Simulation summary

HfS (space group P63/mmc); r²SCAN, from the Fermi surface; ⟨ω_p⟩ (r2SCAN) 0.99 eV
InTaS2 (space group P63/mmc, no. 194); r²SCAN, from the Fermi surface; ⟨ω_p⟩ (r2SCAN) 2.98 eV